Simulation summary

Formula & Symmetry & Functional & Direct absorption edge (α = 1 μm⁻¹) [eV] & Calculated energy difference ΔE (absorption onset minus band gap) [eV] & Direct absorption edge (α = 10 μm⁻¹) [eV] & Linear absorption coefficient (direct transitions, 589 nm) [per μm] & Ideal PCE at 0.5 μm absorber thickness (direct transitions only) [%] \\
\hline
UPbTe2O8 & P21/c & r²SCAN+rVV10 shifted to the HSE06 gap & 3.63 & 0.18 & 3.88 & 0.00 & 0.8 \\
TlRbCl2 & P4/mmm & r²SCAN+rVV10 shifted to the HSE06 gap & 3.73 & 0.74 & 4.54 & 0.00 & 0.4 \\
BeLi2I4 & I-42m & r²SCAN shifted to the HSE06 gap with spin–orbit coupling & 5.37 & 0.38 & 5.74 & 0.00 & 0.0 \\
C14H12O4 & P-1 & r²SCAN+rVV10 shifted to the HSE06 gap & 3.44 & 0.00 & 3.48 & 0.00 & 1.5 \\
FeLiSiO4 & Pc & r²SCAN+U shifted to the HSE06 gap & 4.51 & 0.06 & 4.67 & 0.00 & 0.0 \\
NpLa3Rb3S8 & R-3m & r²SCAN+rVV10 shifted to the HSE06 gap & 3.40 & 0.47 & 4.20 & 0.00 & 0.6 \\
Ba2P6O17 & P21/c & r²SCAN shifted to the HSE06 gap & 7.87 & 0.80 & 8.80 & 0.00 & 0.0 \\
MgAg2F4 & Cmmm & r²SCAN shifted to the HSE06 gap & 4.23 & 1.31 & 5.43 & 0.00 & 0.1 \\
CH3LaO7S & P43 & r²SCAN+rVV10 shifted to the HSE06 gap & 6.69 & 0.19 & 7.07 & 0.00 & 0.0 \\
C6H6N2O & P21/c & r²SCAN+rVV10 shifted to the HSE06 gap & 4.71 & 0.09 & 5.19 & 0.00 & 0.0 \\
nickel fluosilicate (NiSiF6) & R-3 & r²SCAN+U shifted to the HSE06 gap & 6.61 & 0.22 & 7.92 & 0.00 & 0.0 \\
USr2O5 & P21/c & r²SCAN shifted to the HSE06 gap & 4.51 & 0.42 & 5.03 & 0.00 & 0.0 \\
Rb2UIBr5 & Cm & r²SCAN+U shifted to the HSE06 gap & 3.09 & 0.14 & 4.90 & 0.00 & 1.7 \\
SrCo(AsO4)(OH) & P212121 & r²SCAN+U shifted to the HSE06 gap & 4.54 & 0.43 & 5.60 & 0.00 & 0.0 \\
CuPdP2O7 & C2/c & r²SCAN shifted to the HSE06 gap & 3.34 & 0.17 & 3.50 & 0.00 & 2.0 \\
NaNpO5C & Pmn21 & r²SCAN shifted to the HSE06 gap & 4.09 & 0.11 & 7.11 & 0.00 & 0.0 \\
GdNbO4 & I41/a & r²SCAN shifted to the HSE06 gap & 5.70 & 0.16 & 5.81 & 0.00 & 0.0 \\
copper trifluoride (CuF3) & C2/m & r²SCAN+rVV10 shifted to the HSE06 gap & 4.01 & 0.19 & 4.25 & 0.00 & 0.1 \\
CaK2I2Br2 & Immm & r²SCAN+rVV10 shifted to the HSE06 gap & 4.73 & 0.64 & 5.61 & 0.00 & 0.0 \\
NbSrSbO6 & P-31c & r²SCAN shifted to the HSE06 gap & 4.85 & 0.42 & 5.21 & 0.00 & 0.0 \\
RbCrCl3 & P-1 & r²SCAN+U+rVV10 shifted to the HSE06 gap & 3.38 & 0.06 & 5.96 & 0.00 & 0.8 \\
AlLiB2O5 & C2/c & r²SCAN shifted to the HSE06 gap & 7.61 & 0.41 & 9.09 & 0.00 & 0.0 \\
Na2PbO2 & Pbcn & r²SCAN shifted to the HSE06 gap & 3.51 & 0.17 & 3.65 & 0.00 & 1.2 \\
NbTi3La3Ba2O15 & P3c1 & r²SCAN shifted to the HSE06 gap & 4.49 & 0.15 & 4.80 & 0.00 & 0.0 \\